First-principles data

hydroxylated α-cristobalite SiO$_2$(101) (single silanols, 4.9 OH/nm²), reaction Zn-O-H* + Zr(NMe2)4 → Zn-O-Zr(NMe2)3* + HNMe2 (next cycle's ligand exchange; following O-H* + ZnMe2 → O-ZnMe* + CH4 and then O-ZnMe* + H2O → O-Zn(OH)* + CH4; the grafted Zn is bonded to one O and one OH of the surface), simulation box cross-sectional area: 1.63 nm2
functional: HSE06-D3(BJ)//r2SCAN+rVV10 with a ωB97M-V cluster correction
remark: r2SCAN+rVV10 missed its lab check on barriers; a barrierless path may exist
E$_{act}$ (adsorbed reactants → TS): 0.42 eV
E$_{TS}$ relative to the separated reactants: -1.67 eV
activation barrier for the reverse reaction, starting from the adsorbed products: 1.34 eV
overall barrier for reaction and desorption, taken as the largest uphill energy difference from any earlier to any later state: 1.36 eV

cubic tungsten (Im$\bar{3}$m, cubic), random substitution of tungsten by chlorine, concentration of 12.0 per 100 host sites, no thermal vibrations, isotropic average
functional: PBEsol + Kubo-Greenwood
remark: spin-orbit coupling, which is left out, would probably raise it; the lattice partly rebuilt itself on relaxing
ρ$_0$: 119 μΩ-cm
residual resistivity per unit defect concentration: 9.9 μΩ cm per % of sites

bare MgO(100), O atom (bonded to H and C, and to Mg of the surface; donating an H bond to O) of intact adsorbed hexafluoroacetylacetone (enol), coverage 0.71 per nm²
functional: HSE06 ΔSCF on r2SCAN+rVV10 geometries
remark: its lab check passed, but had no case like this; at best metastable, as a reacted form is lower; a bond of the surface opens
binding energy E$_b$ of the oxygen 1s level with respect to the vacuum level of the surface without adsorbates (calibrated to one measured line): 536.86 eV
E$_B$(O 1s) − E$_B$(substrate O 1s): 3.17 eV

gas-phase dissociative ionization e⁻ + TeCl(OtBu) → TeCl + OtBu⁺ (rearranged) + 2 e⁻
functional: r2SCAN-D4//ωB97X-D3(BJ)
remark: not checked against measurements
thermochemical reaction threshold ΔE(0 K): 8.11 eV